DFT results

crystal  system  functional  result
aqueous [GeCl(OH)3]  tetrahedral, singlet  ωB97M-V/SMD//B3LYP-D4 with no outer waters  partial charge on Ge from IAO population analysis 1.64 e; Cl ligand charge (IAO) -0.33 e; IAO group charge averaged over the hydroxide ligands -0.44 e; IAO charge on the most positive H 0.426 e
aqueous-phase [GeCl(OH)4]−  trigonal bipyramidal, S = 0  ωB97M-V/SMD//B3LYP-D4 with no outer waters  partial charge on Ge from IAO population analysis 1.66 e; Cl ligand charge (IAO) -0.68 e; IAO group charge averaged over the hydroxide ligands -0.49 e; IAO charge on the most positive H 0.404 e
[Ge(H3SiO4)2(OH)2] dissolved in water  tetrahedral, singlet, ligand bound by 2 O, protonated at O ×6; ligand, in any protonation state: silicate  ωB97M-V/SMD//B3LYP-D4 with no outer waters  partial charge on Ge from IAO population analysis 1.82 e; avg. IAO charge on a bound H3SiO4 ligand -0.47 e; IAO group charge averaged over the hydroxide ligands -0.44 e; IAO charge on the most positive H 0.433 e